HfZrO4 (P21), interstitial As, an ordered alloy; r²SCAN; arsenic Bader net charge at a total defect charge of +5: 2.88 e; arsenic Bader net charge at a total defect charge of +3: 1.85 e; arsenic Bader net charge at a total defect charge of +1: 0.76 e; arsenic Bader net charge at a total defect charge of -1: -0.28 e
alpha-Al2O3 (R-3c), Pt on Al's site, charge +1, no free-carrier scattering, 1e20 defects/cm³; HSE06 (partly with r2SCAN force constants) + T-matrix and Boltzmann transport (remark: the same calculation in r2SCAN missed its lab check on dopants that give free carriers; the defect's scattering is probably a little low); lattice thermal conductivity perpendicular to the c axis at room temperature: 24.4 W/m-K; lattice contribution to the thermal conductivity in the c direction at room temperature: 25.3 W/m-K
aluminum antimonide (AlSb) (F-43m), B interstitial; G₀W₀@r2SCAN + r2SCAN+rVV10 relaxation energies (remark: a lower state may be missing; spin-orbit coupling matters here, and is left out; a charge may not be stable; not converged with the cell's size; not checked against measurements); transition level ε(0/−1) measured from the VBM: 1.02 eV
(110) AlMo3 surface (Pm-3n), outer planes as cut: Mo2/Mo2/Mo2/Al2 at depths of 0.0/0.9/1.8/2.6 Å; optB88-vdW//rev-vdW-DF2 (remark: not checked against measurements); E_surf (at mid-range chemical potentials): 3.5 J/m²
polar orthorhombic (Pca21) ZrO2 with Co on 3.12% of the cation sites and compensating vacancies on 1.56% of the O sites, stress-free, one quasi-random Zr31CoO63 cell, uniform polarization reversal through the tetragonal structure; r2SCAN+rVV10; average volume per cation in the transition-state structure: 33.86 Å^3; calculated E_gap (at the transition state): 2.3 eV
AlOs (Pm-3m), Al excess of 0.2 at.%; PBEsol + dilute-defect thermodynamics (remark: the same calculation in r2SCAN missed its lab check on diffusion in compounds; a lower path may exist); apparent diffusion activation energy at 300 °C, Os antisite–vacancy complex mechanism, formation plus migration: 7.07 eV; effective activation energy for divacancy-mediated diffusion at 300 °C (formation + migration): 6.01 eV; Arrhenius activation energy of diffusion by Al interstitials at 300 °C, including defect formation and migration: 5.68 eV
amorphous Ta2O5 with 4.7 OH per nm², H2 adsorbed on a full inhibitor layer of trimethoxy(propyl)silane (bound by Si(nPr)(OMe)3 + H* → SiC5H13O2* + CH4O; 1.6 per nm²), 1.27 nm² cell, gas at 10 Pa; transition-state theory on HSE06-D3(BJ)//r2SCAN+rVV10 (remark: r2SCAN+rVV10 missed its lab check on layers' densities and losses; one patch of a glass that a learned potential made; the slab has a lower form); log10 θ_mol,eq (fractional, non-reactive) at 250 °C: -8.2
bond scission of adsorbed CHCHC that gives CCHC* and H* on cobalt (0001); harmonic transition-state theory on r2SCAN+rVV10//rev-vdW-DF2 (remark: the same calculation in rev-vdW-DF2 missed its lab check on barriers); log10 of the forward rate coefficient in s⁻¹ at 200 °C: 5.1; log10 of the forward rate coefficient in s⁻¹ at 300 °C: 6.5; log10 of the forward rate coefficient in s⁻¹ at 400 °C: 7.5; common logarithm of the rate constant of the back reaction in s⁻¹ per site, at 300 °C and unit coverages: 7.7